Calculated properties

[ωB97X-D3(BJ)] insertion reaction AlCl₃ + SiF₂ → Al(SiClF₂)Cl₂ in the gas phase: internuclear separation of the reacting Al–Cl bond in the first reactant = 2.07 Å, MBO(Al–Cl) for the reacting bond in the first reactant = 1.27, Hirshfeld charge of Al in the first reactant = 0.54 e